Formula  Symmetry  Case  Functional  Cr–S nearest-neighbour bond length for charge +1 [angstrom]  Displacement of Cr from the lattice site in charge state +1 [angstrom]  Cr–S nearest-neighbour bond length for charge 0 [angstrom]  Displacement of Cr from the lattice site in charge state 0 [angstrom]  Cr–S nearest-neighbour bond length for charge -1 [angstrom]  Displacement of Cr from the lattice site in charge state -1 [angstrom]
ordered ZnSe0.25S0.75  #215  Cr_Zn center, ordered alloy  DD-RSH-CAM  2.30  0.15  2.40  0.11  2.43  0.21